Calculated properties

Calculations on one excess Pd atom in hydrogenated a-SiN at 20 at.% H (net charge 0, mean of the cells) with DFT-r2SCAN (remark: the glass is a bond-switching model) yield a Bader charge of Pd (at the transition state of migration) of -0.07 e, a net spin moment (at the transition state of migration) of 0.0 μB, a distance from Pd to its nearest atom (at the transition state of migration) of 1.90 Å and a strain energy of the glass (at the transition state of migration) of 0.84 eV.
Calculations on the wet-etch reaction in which aqueous HF₂⁻ breaks the Si-Si bond of silicon modeled as a Si(SiH₃)(OH)₂-SiH₃ cluster (associative pathway, 2 additional explicit waters, etchant concentration 1 mol/L) with r2SCAN-D4/SMD//B3LYP-D4 (remark: this method missed its lab check) yield a Gibbs energy of the reactant complex relative to the separated reactants (25 °C) of 4.7 kJ/mol, a Gibbs energy of the first transition state relative to the separated reactants (Si-F forms and 2 H transfers, 25 °C) of 41.5 kJ/mol, a Gibbs energy of the first intermediate relative to the separated reactants (adduct, 25 °C) of 26.5 kJ/mol, a Gibbs energy of the second transition state relative to the separated reactants (Si-Si breaks, 25 °C) of 52.1 kJ/mol, a Gibbs energy of the second intermediate relative to the separated reactants (with the bond broken and a new group on the center, 25 °C) of 27.1 kJ/mol and a Gibbs energy of the product complex relative to the separated reactants (25 °C) of -109.6 kJ/mol.
Calculations on rhenium diffusion by exchange with a vacancy in dinickel silicide [Pnma] (Ni sublattice, paired with V_Ni, lattice parameters b < a < c) with RPBE on r2SCAN geometries (remark: not checked against measurements; activation energies built on it missed their lab check) yield a migration barrier (along [010]) of 1.67 eV, a upper bound on the migration barrier (within the (100) plane) of 2.40 eV, a upper bound on the migration barrier (in all three dimensions) of 2.63 eV and a top of the highest hop in which the guest moves (above the lowest guest-vacancy pair) of 1.67 eV.
With r2SCAN on HSE06 geometries, we obtain for substitutional sodium on the aluminum site in aluminum nitride (charge +2, spin 1, about C3v symmetry, nucleus: Al with 4 N at 1.87 to 1.91 Å, 3.25 Å from the atom with the most spin, mean of 3 alike) (remark: the ground state is unsure; may be spin-contaminated; the isotropic part lacks core polarization) an isotropic ²⁷Al hyperfine coupling a of 13.3 MHz and an axial ²⁷Al hyperfine coupling b (A∥ = a + 2b) of 0.48 MHz.
Calculations on In on Si's site next to Pt on Si's site in diamond cubic Si [Fd-3m] (net spin 1 μB at charge 0 and 0 μB at charge -1) with DD-r2SCAN + one-dimensional multiphonon theory with HSE06 coupling (remark: from an extrapolated curve; such values missed their lab check badly, and real capture can be far faster) yield a direct multiphonon capture cross-section at 300 K (electron capture at charge 0) of 4.6e-17 cm².
With HSE06 (partly with r2SCAN force constants) + T-matrix, we obtain for substitutional cobalt on the hafnium site in m-hafnium oxide (defect charge -2, spin magnetic moment 3 μB) (remark: not checked against measurements; the defect's scattering is probably a little low; a charged defect's resonance can depend on the cell's size; leaves out scattering by the defect's spin or reorientation; the host's anharmonic force constants fit less well than usual) a lowest resonant phonon-scattering frequency (sharp or broad, from the scattering phase shifts) of 4.3 THz.
With r2SCAN+rVV10, we obtain for layered hexagonal AlN co-doped with 16.7 cat% Ca and 16.7 cat% Hf, held flat (+3% biaxial strain relative to the wurtzite phase's (0001) plane, one Al₃₂Ca₈Hf₈N₄₈ SQS cell) an effective coordination number of N of 3.8 and a mean bond length of N of 1.973 Å.
With DFT-HSE06, we obtain for the chlorine-on-oxygen substitutional defect in amorphous indium-gallium-zinc oxide (In:Ga:Zn molar ratio of 5:1:3) (EF at CBM, vs. ½Cl₂ and ½O₂, original O-site coordination: 1 Zn (1.99 Å) + 2 In (2.05, 2.09 Å)) (remark: a learned potential made the glass; not checked against measurements; one site in one model; includes a lasting rearrangement of the glass) a formation energy (charge +1) of 0.67 eV.
Calculations on substitutional manganese on the gallium site complexed with a vacant nitrogen site in gallium nitride (charge 0, spin 5/2, about Cs symmetry, nucleus: Ga with 4 N at 1.91 to 1.96 Å, 3.19 Å from the atom with the most spin, mean of 2 alike) with DD-PBE0 on HSE06 geometries yield a quadrupole coupling eQVzz/h of ⁶⁹Ga of -9.48 MHz and a net spin on the atom (in its Voronoi cell) of 0.010 electrons.
With DFT-HSE06, we obtain for interstitial carbon near the 4H-SiC(1-100)/SiO₂ interface (1.2 Å inward from interface 2 in amorphous SiO₂, bonded to 1 C + 3 Si at q = +2 and to 4 Si at q = -2) (remark: one site in one model; the defect moves or rebonds away from this site; this method missed its lab check) an isotropic C-13 hyperfine coupling of the atom with the most spin (charge state -1) of 78.3 MHz.
Calculations on an ordered monolayer of the carboxylic acid C5H10O2 (R-COOH → RCOO* + H*, R = butyl, H* on a surface anion) on bare α-Al2O3(1-102) (4.11 molecules per nm², 1 per cell) with optB88-vdW on rev-vdW-DF2 geometries (remark: this kind of calculation missed its lab check; such changes were mostly too negative) yield a change in work function on coating (the step in the vacuum level, with no band bending) of -1.47 eV.
With rev-vdW-DF2, we obtain for the band of the Ru-C stretch of CH2 bonded to C and Ru (mixed with the skeletal bend at CH bonded to two C, Pt and Ru; one mode per cell) at the reacting site after the step Pt(MeCp)Me3 → C9H15Pt* + H* (Pt(MeCp)Me3 dissociates at a C-H bond of the ring's methyl) on pristine Ru(0001) (computational cell 1.0 nm² in area) (remark: the product may have lower forms) a mean length of the stretching bonds of 2.176 Å.
Calculations on a Ga atom (bonded to 4 O; 3.02 Å from the defect) at an O vacancy (charge 0; the missing O was bonded to 1 In and 2 Ga; nearest metals In at 1.8 Å, Ga at 1.8 Å, Ga at 3.0 Å, Ga at 3.1 Å and Ga at 3.5 Å) in indium gallium oxide (amorphous, 1 In per 5 Ga) with DFT-r2SCAN (remark: not checked against measurements; a learned potential made the glass; with the core hole its sign may differ) yield an initial-state Ga 1s binding-energy shift (relative to its element's mean in the defect-free film) of 0.39 eV and an initial-state Ga 1s binding-energy shift (relative to the same atom without the defect) of -0.12 eV.
With DFT-HSE06, we obtain for Si on Hf's site near the interface of HfO2 on Si(001) (6.2 Å into the amorphous HfO2 from interface 1, the upper (001) face of Si against HfO2, at a site bonded to 6 O, Fermi level at the VBM of Si, against Si and hcp Hf) (remark: one site in one model; not converged with the cell's size; a hybrid's energy for a metal is a doubtful reference; not checked against measurements) a formation energy (charge 0) of 1.63 eV.
Calculations on the gas-phase proton-transfer reaction HfF₃I + HI → HfF₂I₂ + HF with PW6B95-D3(BJ)//ωB97X-D3(BJ) (remark: the same calculation in ωB97M-V missed its lab check on transition metals' reaction enthalpies) yield a reaction enthalpy at 298 K of 36.0 kJ/mol.
With rev-vdW-DF2//r2SCAN+rVV10, we obtain for the reaction O-H* + GaMe3 → O-GaMe2* + CH4 (first ligand exchange) on hydroxylated anatase TiO₂(001) surface with a terminal OH density of 4.7 nm⁻² (slab model with a 1.28 nm² lateral cell) (remark: r2SCAN+rVV10 missed its lab check on barriers) an activation barrier (from the adsorbed state) of 0.45 eV, a transition-state energy (relative to the separated reactants) of -0.28 eV and a reverse barrier (from the adsorbed products) of 1.35 eV.